DFT results

Task: estimate the HSE06 ΔSCF on r2SCAN geometries result for In on Zn's site next to Na on Zn's site in wurtzite ZnO [P63mc] (charge 0, atom: Na with 4 O at 2.15 to 2.21 Å, part of the defect) (remark: such values missed their lab check, which had only other elements).
Answer: ΔEB(Na 1s) relative to Na_Zn (q = -1) 0.46 eV

Task: estimate the HISS result for an Al dangling bond (backed by three N) with added NH2 near the interface of Si3N4 on the polar faces of Al0.25Ga0.75N (Al₀.₂₅Ga₀.₇₅N side of interface 1 with Si₃N₄ (Al₀.₂₅Ga₀.₇₅N(0001), metal polarity), distance 0.7 Å) (remark: one site in one model; the site was built around H, so may be tight; a lower structure may be missing; its depth differs with its charge; not checked against measurements).
Answer: Eb (positive if bound) relative to an isolated NH₂ radical at fixed charge 0 3.74 eV, Eb(NH₂) relative to the isolated NH₂ radical, Eb > 0 if bound, EF = EV of Al₀.₂₅Ga₀.₇₅N 0.04 eV, E_bind (gas-phase NH₂ radical reference, >0 = bound), EF at midgap of Al₀.₂₅Ga₀.₇₅N 2.34 eV and NH₂ dissociation energy to the free NH₂ radical, Fermi level at the conduction-band edge of Al₀.₂₅Ga₀.₇₅N 3.74 eV

Task: estimate the rev-vdW-DF2 result for the reaction N2H4* → NH2NH* + H* on Mo(321) precovered with 1.2 C6H6 per nm² (1.67 nm² cell) (remark: this method missed its lab check on clean surfaces' barriers; the clean surface's cell may differ in width).
Answer: coverage-induced shift of the transition-state energy from its clean-surface value, both relative to the gas phase 0.06 eV

Q: What does r2SCAN-D4/SMD//B3LYP-D4 give for the aqueous cleavage of the Si-N bond of Si(NHSiH3)2(OH)-NHSiH3 (a cluster model of silicon nitride) by water (helped by H2SO4) (3 further explicit waters, etchant at 1 mol/L, its parts already together, associative path) (remark: this method missed its lab check)?
A: The G(INT3, adduct) − G(separated reactants) at 25 °C is -7.1 kJ mol⁻¹.

Q: What does HSE06 give for N on O's site next to a vacancy of Al in theta-Al2O3 [C2/m] (charge -3, spin 1/2, on the Al site with 4 O at a mean 1.77 Å and the O site with 3 Al at a mean 1.83 Å, about Cs symmetry, nucleus: Al with 5 O at 1.87 to 2.06 Å and 1 N at 1.92 Å, 1.92 Å from the atom with the most spin, mean of 2 alike) (remark: the isotropic part lacks core polarization)?
A: The a_iso(²⁷Al) is -29.8 MHz and the ²⁷Al dipolar hyperfine coupling b (A∥ = a_iso + 2b) is 2.25 MHz.

Task: estimate the HSE06 result for a Ge atom (bonded to 2 Ge at 2.46 Å and 1 Si at 2.46 Å; 2.1 Å from the defect's centre; 4.7 Å into the Si0.5Ge0.5 from the interface) at a Si vacancy (charge -2; 3.5 Å into the Si0.5Ge0.5 from the interface) in a stack of pseudomorphic Si0.5Ge0.5 on Si(001) (remark: one small model of the interface).
Answer: ground-state IAO charge of Ge -0.17 e

Task: estimate the BEEF-vdW on rev-vdW-DF2 geometries result for an ordered monolayer of the carboxylic acid C7H6O2 (R-COOH → RCOO* + ½ H2, R = phenyl) on clean Al(111) (molecules packed at 3.63 per nm², 1 to a cell) (remark: not checked against measurements; a thicker slab binds a little more weakly).
Answer: SAM formation energy per molecule vs the unfunctionalized surface and gas-phase precursor (negative if exothermic) -1.95 eV

Task: estimate the detailed balance with unit sticking on r2SCAN+rVV10//rev-vdW-DF2 result for SiBr3CH3 adsorbed on Si-terminated ZrSi2(021) (axes c < a < b) (remark: the same calculation in rev-vdW-DF2 missed its lab check on binding energies).
Answer: desorption rate constant at 200 °C, log10(k/s⁻¹) 12.0, desorption rate constant at 300 °C, log10(k/s⁻¹) 12.8 and desorption rate constant at 400 °C, log10(k/s⁻¹) 13.3

Q: What does r2SCAN give for Tb-doped m-ZrO₂ (P21/c), 18.8 cat% Tb, with 4.69% compensating O vacancies (zero stress, one Zr₂₆Tb₆O₆₁ special quasirandom structure (SQS)) (remark: not checked against measurements)?
A: The shortest cell edge in the pseudocubic setting is 5.228 angstrom, the median of the three pseudocubic lattice parameters is 5.254 angstrom and the longest pseudocubic axis is 5.370 angstrom.

Task: estimate the ωB97M-V/SMD//B3LYP-D4 result for the Ge-O hydrolysis step in acidic wet etching of GeO₂ (modeled by the Ge(OH)₃-OGe(OH)₃ cluster) with aqueous H₃O⁺ (no extra explicit waters, [etchant] = 1 mol/L, by an associative mechanism) (remark: this method missed its lab check; with so few waters the barrier may be far off).
Answer: Δ‡G at 25 °C (greatest increase from the reactants or any preceding local minimum) 56.6 kJ mol⁻¹, log10(k_Eyring/s⁻¹) per bond at 25 °C with 1 mol/L etchant 2.9 and log_10 of the per-bond second-order Eyring rate constant (M⁻¹ s⁻¹) at 25 °C in the dilute limit 6.4

Q: What does r2SCAN+rVV10 give for the band of the scissor of CH2 bonded to C and N (mixed with the antisymmetric deformation of CH3 bonded to C; one mode per cell) at the reacting site before the step O-Hf(NEtMe)(OH)2* + H2O → O-Hf(OH)3* + HNEtMe (earlier: Hf(NEtMe)4 binds at O-H and loses NEtMe as HNEtMe, then H2O replaces the grafted group's NEtMe with OH, releasing HNEtMe (twice)) on α-cristobalite SiO2(101) with 4.9 single silanols per nm² (1.6 nm² cell)?
A: The weight of the assigned motion in the band is 53 %.

Q: What does rev-vdW-DF2 give for the band of the Si-H stretch of SiH2 bonded to N and O (the lower in wavenumber of 2 such; one mode per cell) at the reacting site before the step O-H* + O-SiH2(NHtBu)* → (O)2SiH2* + tBuNH2 (earlier: SiH2(NHtBu)2 binds at O-H and loses NHtBu as tBuNH2) on a-InGaZnO₄ (6.9 OH/nm²) (1.2 nm² per periodic cell) (remark: such values missed their lab check in r2SCAN+rVV10; one small patch, and a learned potential made the glass)?
A: The band position (harmonic approximation) is 2105 1/cm.

Q: What does r2SCAN give for P at the coincidence interface of Cu(111) with Ta-terminated rock-salt TaN(111) (one solute atom per 0.72 nm², matched at 13:9 surface cells, rotated by 13.9°, TaN strained by -2.3% and -2.3%) (remark: not checked against measurements; an idealized interface, with no sites tried inside the TaN; the partner has distorted; the conductor would break within itself first)?
A: The free-surface segregation energy of a substitutional solute in copper, segregated to the Cu fracture surface (negative if bound) is -1.00 eV.

Task: estimate the PBEsol result for perovskite BaTiO₃ with 2 substitutional Nd_Ba and 1 V_Ba in 8 formula units (most stable ordering found, relaxed to zero stress, space group P4mm, pc axes ordered a ≤ b ≤ c, single domain at 0 K, clamped lattice) (remark: the same calculation in r2SCAN+rVV10 missed its lab check; the cell is polar, so this may be a frozen ferroelectric's response).
Answer: avg. static dielectric constant κ 287, static dielectric constant along a 412, static permittivity in the b direction 412 and c-axis static dielectric constant 35.9

Q: What does RPBE//rev-vdW-DF2 give for the reaction ScCp2Cl* → Sc(cyclo[CCHCHCHCH])CpCl* + H* on Al/Sc-terminated Al3Sc(111) precovered with 6.9 CH3 per nm² (slab cell with a surface area of 2.03 nm²) (remark: the barrier may be far too high, as the path may not begin at the reactant's lowest pose; the surface itself rearranges; the layer rearranges into a higher form than its reference, and a lower one may exist)?
A: The Ea,app (from the gas-phase reactant) is 2.78 eV.

Q: What does LAK on r2SCAN geometries give for a Ga atom (bonded to 4 O; 3.64 Å from the defect) at an O vacancy holding two H (charge 0; as two H on metals; the missing O was bonded to 3 Ga; nearest metals Ga at 1.9 Å, Ga at 2.3 Å, Ga at 2.7 Å, Ga at 3.0 Å and Ga at 3.3 Å) in amorphous oxide of In and Ga in the atomic ratio 1:2 (remark: such values missed their lab check; a learned potential made the glass; includes a lasting rearrangement of the glass)?
A: The quadrupole interaction constant C_Q of the ⁷¹Ga nucleus is -11.8 MHz.

Task: estimate the r2SCAN+rVV10//rev-vdW-DF2 result for the reaction CH2CH* → C2H2* + H* on Al/Rh-terminated RhAl(110) precovered with 15.8 Al per nm² (1.01 nm² cell) (remark: the same calculation in rev-vdW-DF2 missed its lab check on clean surfaces' barriers; the surface itself rearranges).
Answer: activation barrier relative to the adsorbed reactant 0.90 eV and reverse activation barrier from the separately adsorbed products 0.61 eV

Task: estimate the r2SCAN+rVV10 with HSE06 band edges result for the Na(Ga) defect in ordered Ga₀.₅Al₀.₅Sb [P-4m2] (ordered alloy) (remark: spin-orbit coupling matters here, and is left out; may be too deep; only probably shallow).
Answer: acceptor ionization energy (-1/0) 0.07 eV and (-1/0) charge transition level below the CBM 1.02 eV

Q: What does r2SCAN give for an In atom (with a share of the trapped electrons; neighbours O at 2.10, 2.22, 2.24, 2.37 and 2.45 Å; nearest metal In at 2.82 Å; 2.13 Å from the defect) at an O vacancy holding one H (charge -1; as H on metal; the missing O was bonded to 2 In and 2 Zn; nearest metals In at 1.7 Å, In at 2.1 Å, Zn at 2.3 Å, Zn at 2.3 Å and In at 3.2 Å) in amorphous In-Ga-Zn-O (In:Ga:Zn = 4:2:3) (remark: such values missed their lab check, which had only other elements; a learned potential made the glass; metals trap two of the electrons, and in HSE06 such forms are almost never as stable as charge +1)?
A: The indium-115 quadrupolar coupling C_Q is -253 MHz and the ηQ is 0.77.

Q: What does HSE06 give for the Be(C)–Si(C) center in diamond (C) (charge -1, spin 1/2, about C3v symmetry, nucleus: Si with 3 C at 1.75 Å and 1 Be at 1.86 Å, part of the defect and with the most spin)?
A: The local spin population from Voronoi analysis is 0.292 electrons, the s-orbital spin population in the atom's PAW sphere is 0.067 electrons, the p-orbital spin population in the atom's PAW sphere is 0.183 electrons and the d contribution to the site's PAW-sphere spin magnetisation is 0.006 electrons.

Q: What does LAK with a full core hole on r2SCAN geometries give for an O atom (neighbours Ga at 1.82 Å (which has 4 O), In at 2.13 Å (6 O), In at 2.19 Å (6 O); 3.36 Å from the defect) at an O vacancy (charge +2; the missing O was bonded to 1 In and 2 Ga; nearest metals In at 2.3 Å, Ga at 2.3 Å, Ga at 2.4 Å, In at 2.9 Å and In at 3.4 Å) in amorphous In-Ga-Zn oxide (In:Ga:Zn = 3:2:1) (remark: such values missed their lab check; a learned potential made the glass; includes a lasting rearrangement of the glass)?
A: The O K-edge XANES onset shift (same atom, with defect minus without) is -0.55 eV and the ΔE_centroid (O K-edge XAS, relative to the same atom without the defect) is 0.08 eV.

Task: estimate the RPBE//r2SCAN+rVV10 result for the reaction N-H* + Ta(NMe2)5 → N-Ta(NMe2)4* + HNMe2 (first ligand exchange) on TiN(111), with a full layer of NH in the places of the next N (in-plane supercell area 0.93 nm²) (remark: r2SCAN+rVV10 missed its lab check on barriers; crowded by its periodic images; the path was followed in a higher electronic state).
Answer: barrier height referenced to the adsorbed state 3.64 eV, ΔETS with reactants at infinite separation as reference 4.22 eV and reverse barrier relative to an intermediate state 0.50 eV

Q: What does HSE06 on r2SCAN geometries give for a Zn atom (bonded to 4 O at 1.92 to 2.08 Å) in amorphous In-Ga-Zn-O (In:Ga:Zn = 1:3:6) (no defects, quench #6) (remark: such values missed their lab check; a learned potential made the glass)?
A: The ⁶⁷Zn quadrupole coupling constant (C_Q) is -25.5 MHz.

Task: estimate the transition-state theory on r2SCAN+rVV10 with PBEsol's prefactor result for an isolated Ti adatom on Pd(100) (remark: this method missed its lab check on barriers; the adatom is metastable, as it's lower once it enters or rearranges the surface; the slab's magnetism may be an artefact).
Answer: jump rate per path along the easiest diffusion direction at 25 °C 7.3e-11 s⁻¹, jump rate per path along the easiest diffusion direction at 100 °C 2.7e-06 s⁻¹, jump rate per path along the easiest diffusion direction at 250 °C 0.43 s⁻¹ and jump rate per path along the easiest diffusion direction at 400 °C 330 s⁻¹

Q: What does HSE06 on r2SCAN+rVV10 geometries give for an antipolar Pbca ZrO₂ (100) slab in vacuum (6 cation layers) (hkl in the 10.1 × 5.3 × 5.1 Å cell setting, 2 HCl/27 Å² adsorbed on each face) (remark: not checked against measurements; the bare film is only metastable)?
A: The average adsorption energy E_ads per HCl molecule, referenced to the clean slab (negative if favourable) is -1.611 eV.

Task: estimate the PBEsol ΔSCF on r2SCAN geometries result for an N atom (bonded to 1 N at 1.34 Å and 3 Ti at 2.03 to 2.08 Å; 2.5 Å from the defect's centre; 0.4 Å into the electrode from the electrode's outer plane) at interstitial F (2.4 Å into the electrode from the electrode's outer plane) in a stack of O-enriched TiN(001)/monoclinic ZrO₂(010)/TiN(001) heterostructure (O excess of 5.5 nm⁻²) (remark: atoms' shifts narrowly missed their lab check; one small model of the interface; includes a wider rearrangement of the stack; atoms move off their sites).
Answer: Fermi-level-referenced N 1s binding energy (calibrated with one measured line) 397.89 eV, N 1s binding energy shift with respect to the average peak position within the electrode without the defect 0.49 eV, initial-state term of the N 1s XPS chemical shift, measured from the mean peak position within the electrode of the model without the defect 0.28 eV and final-state shift ΔE_final(N 1s) from the defect-free electrode-interior average 0.21 eV

Task: estimate the harmonic transition-state theory on r2SCAN+rVV10//rev-vdW-DF2 result for the decomposition of RuF₅* to RuF₄* + F* over aluminum-terminated RuAl(100) with preadsorbed hydrogen (14.9 atoms/nm²) (slab cell with a surface area of 1.07 nm²) (remark: the same calculation in rev-vdW-DF2 missed its lab check on clean surfaces' barriers; the layer rearranges into a higher form than its reference, and a lower one may exist; may be too fast, as any rise to the separated fragments isn't counted).
Answer: base-10 logarithm of the forward reaction rate constant in s⁻¹ at 200 °C 6.7, base-10 logarithm of the forward reaction rate constant in s⁻¹ at 300 °C 7.9 and base-10 logarithm of the forward reaction rate constant in s⁻¹ at 400 °C 8.8

Q: What does RPBE//rev-vdW-DF2 give for CH₃CHNCH₃* dissociating to CH₃CNCH₃* + H* on Al/Cu-terminated η2-CuAl(001) (b < c < a)?
A: The activation barrier relative to the adsorbed reactant is 0.42 eV and the Ea,app (from the gas-phase reactant) is -0.37 eV.

Q: What does r2SCAN+rVV10//rev-vdW-DF2 give for the reaction SiF4* → SiF3* + F* on Si-terminated Mo5Si3(110) (remark: the same calculation in rev-vdW-DF2 missed its lab check)?
A: The activation barrier relative to the adsorbed reactant is 0.85 eV and the Ea,app (from the gas-phase reactant) is 0.57 eV.

Task: estimate the HSE06 on r2SCAN geometries result for wurtzite CdS (P63mc) with I on 6.25% of the S sites (1.2×10²¹ cm⁻³) (periodic array of neutral dopants, at the undoped r2SCAN+rVV10 lattice, no spin-orbit coupling) (remark: not checked against measurements).
Answer: shift of the valence band maximum on doping, referenced to the host atomic cores -0.037 eV, Bloch spectral weight of the VB edge 91 %, iodine character of the valence band edge 1.6 %, EC(doped) − EC(undoped) with the host cores aligned -0.182 eV, spectral weight retained by the conduction band edge 95 % and proportion of the CBM wavefunction residing on I 1.4 %

Task: estimate the harmonic transition-state theory on rev-vdW-DF2 result for the splitting of Al(CH₃)F₂* into AlF₂* and CH₃* on the NiAl(100) surface with aluminum as the outermost layer (remark: this method missed its lab check on barriers).
Answer: base-10 logarithm of the forward reaction rate constant in s⁻¹ at 200 °C 6.2, base-10 logarithm of the forward reaction rate constant in s⁻¹ at 300 °C 7.3, base-10 logarithm of the forward reaction rate constant in s⁻¹ at 400 °C 8.0, log10 of the reverse rate constant in s⁻¹ at 300 °C, per site at unit coverages 8.0 and log10 of the reactive sticking probability at 300 °C 0.0

Q: What does HSE06 ΔSCF give for an added O atom (bonded to 2 Al at 1.78 to 1.84 Å and 1 In at 2.12 Å; 0.3 Å into the amorphous Al2O3 from the interface) at interstitial O (charge -2; 0.3 Å into the amorphous Al2O3 from the interface) in a stack of amorphous Al2O3 on amorphous InGaZn4O7 (remark: atoms' shifts narrowly missed their lab check; one small model of the interface; includes a wider rearrangement of the stack; atoms move off their sites)?
A: The O 1s binding energy shift relative to the average inside the defect-free amorphous Al₂O₃ is -0.31 eV.